Computed values

Calculations on a defect pair of the Zr vacancy and H in an interstitial position (V_Zr–H_i) in ordered Hf0.5Zr0.5O2 in Pc (C1-symmetric defect in the -3 charge state, polar orthorhombic host with alternating hafnium and zirconium (001) planes) with DFT (r2SCAN) yield a d(H–O) at the defect of 0.967 Å, a H···A distance (A = nearest acceptor faced by the defect H, here O) of 2.323 Å and a total spin moment m_spin of 0 μ_B.